otherwise H-covered Ge(001)-2×1, reaction Cl* + H* → HCl(g) (recombinative desorption) at the two atoms of one dimer (Ge-Cl and Si-H), 2.56 nm² cell by r2SCAN+rVV10 (remark: not checked against measurements) => energy change of reaction, final state = separated products 2.46 eV, surface reaction energy excluding product desorption 2.32 eV, product desorption energy 0.14 eV
calcium-doped tetragonal ZrO<sub>2</sub> (space group P42/nmc) with Ca on 6.25% of its cation sites and compensating vacancies on 3.12% of its O sites, on a (001) polar-phase template at -2% epitaxial strain, in its own energetically favored orientation, one Zr<sub>30</sub>Ca<sub>2</sub>O<sub>62</sub> quasirandom configuration by DFT-PBEsol (remark: not checked against measurements) => shortest axis of the pseudocubic unit cell 4.977 Å, intermediate pseudocubic lattice parameter 5.102 Å, longest pseudocubic lattice constant 5.177 Å
the aqueous equilibrium [In(OH)2(H2O)4]⁺ ⇌ [In(OH)3(H2O)3] + H⁺ by PBE0-D3(BJ)/SMD//B3LYP-D4 with 12 explicit outer waters (remark: the same calculation in ωB97M-V/SMD missed its lab check; the method's mean absolute error on like measurements is 2.2 log units) => pKa (25 °C) 6.6
bare TiN(100), reaction Mo(cht)(CO)3 → C10H7MoO3* + H* (by C-H scission, on the surface's metal atoms; Mo(cht)(CO)3 = tricarbonyl(cycloheptatriene)molybdenum), 1.16 nm² cell, gas at 10 Pa by transition-state theory on r2SCAN+rVV10 (remark: this method missed its lab check on sticking probabilities; the adsorbed molecule has a nearly broken bond; with estimated vibrations) => log10 of the first-order pre-exponential factor for reaction of the adsorbed species in s⁻¹ at 250 °C 12.3, log10 of the surface reaction rate constant relative to the adsorbed state, k in s⁻¹, T = 250 °C -2.5
reaction Mo(CO)* → Mo* + CO* on Si-terminated hexagonal MoSi2(10-11) by optB88-vdW//rev-vdW-DF2 (remark: the same calculation in rev-vdW-DF2 missed its lab check; an earlier saddle may be higher) => activation energy from the adsorbed reactant 1.29 eV
bare Mo(110), reaction Mo(PhEt)2 → C16H19Mo* + H* (by C-H scission; Mo(PhEt)2 = bis(ethylbenzene)molybdenum) at a full inhibitor layer of (dimethylamino)trimethylsilane (bound by SiMe3(NMe2) → SiC5H14N* + ½ H2; 2.0 per nm²), 1.54 nm² cell by rev-vdW-DF2//r2SCAN+rVV10 (remark: not checked against measurements; a structure isn't fully relaxed) => ΔE<sub>r</sub> for forming the adsorbed products from the non-interacting reactants -0.48 eV
β-Ga2O3 (C2/m), C on O's site, charge +3, spin 1/2, on the O site with 3 Ga at a mean 1.91 Å, about C1 symmetry, nucleus: Ga with 3 O at 1.81 to 1.86 Å and 1 C at 2.01 Å, 2.01 Å from the atom with the most spin by PBEsol on HSE06 geometries (remark: this charge is never the stable one) => ⁶⁹Ga quadrupole coupling constant -34.0 MHz, Voronoi atomic spin population ρ 0.023 electrons
one Ne atom on free-standing graphene with a ten-atom hole (two fused rings) whose 8 rim atoms each carry one H by transition-state theory on HSE06-D3(BJ) on r2SCAN+rVV10 geometries (remark: not checked against measurements; rough, by a factor of ten or more; no tunnelling) => log10 of the number of permeation-barrier crossings per pore per second from feed gas at 1 bar and 25 °C 4.8, log10 of the number of permeation-barrier crossings per pore per second from feed gas at 1 bar and 400 °C 6.3
amorphous oxide with a metal composition of In:Ga:Zn = 3:2:1, In atom (neighbours O at 2.03, 2.07, 2.09, 2.23 and 2.27 Å; nearest metal Zn at 3.08 Å), non-defective cell, melt-quench realization 2 by LAK ΔSCF on r2SCAN geometries (remark: not checked against measurements; a learned potential made the glass) => In 3d BE shift vs. mean In BE of the defect-free film -0.11 eV
filled skutterudite LaOs<sub>4</sub>P<sub>12</sub>, after r2SCAN structural relaxation by PBEsol + Boltzmann transport with a constant mean free path (remark: the same calculation in r2SCAN missed its lab check) => weak-field ordinary Hall coefficient at 295 K 9.08 ×10⁻¹⁰ m³/C
SiHOCH<sub>3</sub>* → SiOCH<sub>3</sub>* + H* on the Si-terminated NbSi<sub>2</sub>(10-12) surface by rev-vdW-DF2 => d<sub>TS</sub>(Si-H), breaking bond 1.96 Å, modulus of the imaginary harmonic frequency of the transition structure on a rigid slab 315 cm^-1, net QTAIM charge on the adsorbate in the transition state -0.35 e, ZPE correction to E<sub>a</sub>,fwd -0.06 eV
bare (110) face of tungsten, tetrakis(dimethylamido)hafnium adsorbed on a full inhibitor layer of pyridine (bound by pyridine → C5H4N* + ½ H2; 4.7 per nm²), surface cell area 1.48 nm² by transition-state theory on optB88-vdW//r2SCAN+rVV10 (remark: not checked against measurements; with estimated vibrations) => log10 of the molecular desorption rate constant in s⁻¹ at 150 °C 10.4, log10 of the molecular desorption rate constant in s⁻¹ at 250 °C 12.0
Al/Ru-terminated RuAl(110) with one Ru atom 4.2 Å below the surface replaced by Pt by r2SCAN+rVV10 on rescaled rev-vdW-DF2 geometries (remark: the same calculation in rev-vdW-DF2 missed its lab check on pure metals; the slab may have a lower magnetic state) => ΔE<sub>sub</sub> (Pt from Pt(s), Ru to Ru(s)) -1.46 eV
amorphous oxide with a metal composition of In:Ga:Zn = 5:1:3, In atom (neighbours O at 2.06, 2.15, 2.18, 2.20 and 2.23 Å; nearest metal Zn at 2.95 Å; 3.83 Å from the defect) at interstitial H (charge +1; as a hydroxyl; nearest metals Zn at 2.3 Å, In at 2.6 Å, In at 2.7 Å, In at 2.8 Å and In at 2.9 Å) by HSE06 on r2SCAN geometries (remark: such values missed their lab check, which had only other elements; a learned potential made the glass) => ¹¹⁵In quadrupolar coupling constant C_Q 328 MHz, electric-field-gradient (EFG) asymmetry η 0.69
diamond cubic Si (Fd-3m), In on Si's site next to a vacancy of Si, charge 0, spin 1/2, about C2h symmetry, nucleus: In with 6 Si at 2.85 to 2.87 Å, part of the defect, 2.85 Å from the atom with the most spin by PBEsol on HSE06 geometries (remark: sensitive to the k-mesh) => Voronoi atomic spin population ρ 0.011 electrons
CH2CHCHC adsorbed on Ru/Si-terminated CsCl-type RuSi(110) by rev-vdW-DF2 => net Bader charge of the adsorbate -1.60 e, Δφ on adsorption at 0.97 nm² per adsorbate -0.61 eV, highest harmonic vibrational frequency of the adsorbate 3045 cm^-1